Computed values

Task: estimate the rev-vdW-DF2 result for an ordered monolayer of the phosphonic acid C8H19O3P (R-PO(OH)2 → RPO3H* + ½ H2, R = octyl) on pristine Co(0001) (molecular coverage 4.76 nm⁻², 1 per periodic cell).
Answer: count of tail torsion angles in the gauche state 0 per cell, number of adsorbate–surface bonds averaged over the molecules 3 per molecule and average O–Co bond length (molecule–surface) 2.14 Å

Q: What does rev-vdW-DF2 give for an ordered monolayer of the thiol C4H10S (R-SH → RS* + H*, R = butyl, H* on a surface anion) on bare rutile SnO2(110) (2.33 molecules per nm², 1 per cell) (remark: this kind of calculation missed its lab check; sensitive to the slab's thickness; such tilts were far too large)?
A: The inclination of the molecular tails to the surface normal is 69 °.

Task: estimate the HSE06 at r2SCAN's lattice result for Sn_{Hf}–N_{i} in m-hafnia (charge +3, C1 symmetry, local vibrational mode: the highest of 2) (remark: its lab check passed, but had no case like this; the structure may be metastable in r2SCAN).
Answer: vibrational wavenumber in the harmonic approximation using a cell with 96 sites and a single k point 1102 cm⁻¹

Q: What does PBEsol give for polar orthorhombic (Pca21) Hf0.5Zr0.5O2 with Nb on 12.5% of the cation sites and N on 6.25% of the anion sites (zero external stress, random alloy modelled by one Hf14Zr14Nb4O60N4 SQS)?
A: The average clamped static dielectric constant is 26.9, the clamped static relative permittivity along a (long axis) is 23.3, the ε22^S (static) is 29.2 and the ε33^S (static, polar axis c) is 28.1.